Zn2CdSTe2(100) in I-4m2 (8.4 Å thick) was studied in HISS, where its ionization energy equals 5.9 eV.
Within SCAN+rVV10, GaKSe2(001) in C2/c (5.4 Å thick) is found to have an ionization energy of 5.4 eV.
A sheet of SrPb2O2Cl2 in C2/m (3 layers) was studied in r²SCAN, where its ionization energy equals 6.2 eV.
Within r²SCAN, a sheet of SbSeCl is found to have an ionization energy of 6.2 eV.